First-principles data

With r²SCAN+rVV10 with HSE06 band edges, we obtain for H vacancy in C17H15CdNO6 [C2/c] (site 8f at 0.14 0.41 0.91, in equilibrium with the phases into which the crystal would decompose) an E_f(q = +1, EF = E_VBM) of 0.12 eV, an E_f(q = 0, EF = E_VBM) of 1.72 eV and an E_f(q = -1, EF = E_VBM) of 6.08 eV. With r²SCAN with HSE06 band edges, we obtain for Tm on Zn's site in MgZnSeS [P3m1] (in the growth that favours it most) an E_f(q = +1, EF = E_VBM) of -1.42 eV, an E_f(q = 0, EF = E_VBM) of 1.40 eV and an E_f(q = -1, EF = E_VBM) of 4.90 eV.